With PET-OMat-S (machine-learned potential), we obtain for KTaAs2 (space group I-42d) ((001) in-plane biaxial strain of +1.6%) a strain energy of 1.458 meV/atom and an average of the two in-plane principal stresses (tension taken as positive) of 0.424 GPa.
Calculations on CoNi5 (space group P-62m) with HSE06 yield a calculated E_gap of 0.0 eV.
With PBEsol, we obtain for Cd3Pt6CoNi2 (space group C2/m) a calculated E_gap of 0.0 eV.
With HSE06, we obtain for CrPdNi4 (space group F-43m) (remark: not the ground state) a ΔH_f of 0.0 eV atom⁻¹.
With HSE06, we obtain for In2Al2As3Bi (space group R3m) a ΔH_f of -0.3 eV atom⁻¹.
Calculations on CsRbGeBr4 (space group I4mm) (+1% biaxial strain in the (110) plane) with PBEsol yield a strain energy of 0.651 meV/atom and an average of the two in-plane principal stresses (tension taken as positive) of 0.280 GPa.
Calculations on CrFeIr2 (space group I-4m2) with LDA yield a density of states within about 0.2 eV of the Fermi energy of 1.187 states/eV per atom, a Fermi velocity averaged over the Fermi surface of 3.526 10⁵ m/s and a maximum local spin moment of 0.000 Bohr magnetons.
Calculations on CaMgSeS (space group Amm2) (uniaxially strained by -3.6% along [010]) with r²SCAN (remark: without LO-TO splitting) yield a highest-frequency Γ mode without LO–TO splitting of 362 cm-1.
With PBEsol, we obtain for Sc2In2GaN5 (space group R-3m) a min. optical phonon freq. at Γ (imag. as negative) of 77.92 cm-1, an average high-frequency dielectric constant of 9.391 and a polarization-averaged long-wavelength refractive index of 3.064.
Calculations on SrTiGe (space group P4/nmm) with SevenNet-0 (machine-learned potential) (remark: doubtful: it relaxed to a cell whose proportions differ from the given one's by over 8%) yield a C44 of 6.10 GPa, a Poisson's ratio (Hill) of 0.300, a v_L (polycrystal) of 2.923 km/s, a speed of sound (shear waves, polycrystal) of 1.562 km/s and a Debye temperature from elastic constants of 168.3 K.
With optB88-vdW, we obtain for TaNb2Ag6In3 (space group Cmmm) a density of states within about 0.4 eV of the Fermi energy of 0.594 states/eV per atom.
With PET-OMat-S (machine-learned potential), we obtain for In4Ga3P3As4 (space group R3m) (uniaxially strained by -1.5% along [0001]) (remark: without LO-TO splitting) a highest-frequency Γ mode without LO–TO splitting of 345 cm-1.
Calculations on InZrPd2 (space group P4/mmm) with HSE06 (remark: doubtful: it includes the strain energy of another functional's geometry) yield a ΔH_f of -0.8 eV atom⁻¹.
Calculations on AgCdGaSe3 (space group Cm) with PET-OMat-S (machine-learned potential) yield an incompressibility of 47 GPa.
With r²SCAN, we obtain for BaSeBr (space group Immm) (remark: without LO-TO splitting) a highest-frequency Γ mode without LO–TO splitting of 274 cm-1.
With PBEsol, we obtain for Cu3TaSe4 (space group P-43m) a Poisson's ratio (Hill) of 0.409, a v_L (polycrystal) of 3.785 km/s, a speed of sound (shear waves, polycrystal) of 1.483 km/s and a Debye temperature from elastic constants of 180.7 K.